Calculations on Mg<sub>2</sub>CaRb<sub>3</sub>F<sub>9</sub> (P-3m1) with DFT (r2SCAN) yield an electrons per atom (filled shells, Rb 4p) of 6.0, a band centre from the valence band top (filled shells, Rb 4p) of -6.61 eV, an electrons per atom (filled shells, F 2p) of 5.8 and a band centre from the valence band top (filled shells, F 2p) of -0.96 eV.
Calculations on VNi6Ge (P4/mmm) with DFT (r2SCAN) yield an electrons per atom (filled shells, V 3d) of 3.9, a band centre from the Fermi level (filled shells, V 3d) of -3.08 eV, an electrons per atom (filled shells, Ni 3d) of 8.9, a band centre from the Fermi level (filled shells, Ni 3d) of -2.43 eV, an electrons per atom (filled shells, Ge 4s) of 1.5 and a band centre from the Fermi level (filled shells, Ge 4s) of -10.13 eV.
Calculations on Ga<sub>4</sub>CuPt<sub>3</sub>Ca<sub>2</sub> (P-4m2) with DFT (r2SCAN) yield an electrons per atom (filled shells, Ga 4p) of 2.4 and a band centre from the Fermi level (filled shells, Ga 4p) of -3.37 eV.
With r2SCAN+rVV10, we obtain for IrBa<sub>6</sub>S<sub>2</sub>Br<sub>3</sub> (C2/m) an electrons per atom (filled shells, Br 4p) of 5.8 and a band centre from the Fermi level (filled shells, Br 4p) of -6.09 eV.
With DFT (r2SCAN), we obtain for AuCu<sub>4</sub>Si (Imma) an electrons per atom (filled shells, Cu 3d) of 9.7, a band centre from the Fermi level (filled shells, Cu 3d) of -3.31 eV, an electrons per atom (filled shells, Au 5d) of 9.7, a band centre from the Fermi level (filled shells, Au 5d) of -4.85 eV, an electrons per atom (filled shells, Si 3p) of 3.1 and a band centre from the Fermi level (filled shells, Si 3p) of -4.77 eV.
Calculations on BaSm2PtO5 (P4/mbm) with DFT (r2SCAN) yield an electrons per atom (filled shells, O 2p) of 5.0 and a band centre from the valence band top (filled shells, O 2p) of -3.00 eV.
Calculations on Zr<sub>4</sub>AuS<sub>8</sub> (F-43m) with DFT (r2SCAN) yield an electrons per atom (filled shells, Au 5d) of 9.6, a band centre from the Fermi level (filled shells, Au 5d) of -4.20 eV, an electrons per atom (filled shells, Zr 4d) of 2.6, an electrons per atom (filled shells, S 3p) of 4.6 and a band centre from the Fermi level (filled shells, S 3p) of -4.03 eV.
Calculations on C22H30O6S2 (P-1) with r2SCAN+rVV10 yield an electrons per atom (filled shells, C 2p) of 2.9, a band centre from the valence band top (filled shells, C 2p) of -4.87 eV, an electrons per atom (filled shells, H 1s) of 0.7, a band centre from the valence band top (filled shells, H 1s) of -5.09 eV, an electrons per atom (filled shells, O 2p) of 4.6 and a band centre from the valence band top (filled shells, O 2p) of -4.19 eV.
With DFT (r2SCAN), we obtain for Zn<sub>3</sub>RhSr<sub>2</sub>Ge<sub>4</sub> (P-4m2) an electrons per atom (filled shells, Ge 4p) of 3.5 and a band centre from the Fermi level (filled shells, Ge 4p) of -2.99 eV.
With DFT (r2SCAN), we obtain for KTeOF3 (P42/n) an electrons per atom (filled shells, K 3p) of 6.0, a band centre from the valence band top (filled shells, K 3p) of -10.86 eV, an electrons per atom (filled shells, Te 5s) of 1.5, a band centre from the valence band top (filled shells, Te 5s) of -7.82 eV, an electrons per atom (filled shells, Te 5p) of 1.7 and a band centre from the valence band top (filled shells, Te 5p) of -4.20 eV.
Calculations on MnTiB<sub>2</sub>O<sub>6</sub> (R-3) with r2SCAN+U yield an electrons per atom (filled shells, O 2p) of 5.0 and a band centre from the valence band top (filled shells, O 2p) of -4.06 eV.
Calculations on FeRh9Pt2 (P4/mmm) with DFT (r2SCAN) yield an electrons per atom (filled shells, Fe 3d) of 6.4, a band centre from the Fermi level (filled shells, Fe 3d) of -3.59 eV, an electrons per atom (filled shells, Rh 4d) of 8.2, a band centre from the Fermi level (filled shells, Rh 4d) of -2.92 eV, an electrons per atom (filled shells, Pt 5d) of 8.8 and a band centre from the Fermi level (filled shells, Pt 5d) of -4.07 eV.